DFT results

Task: estimate the r2SCAN result for a Se–Te defect pair (Se(Si)–Te(Si)) in diamond cubic silicon (overall spin moment 1 μB when the defect charge is +1, 0 μB when it is 0) (remark: depends on the cell's size; such values missed their lab check).
Answer: PL FWHM (0 K, electron capture, initial charge +1) 0.03 eV and full width at half maximum of the emission band at 0 K for hole capture at charge 0 0.03 eV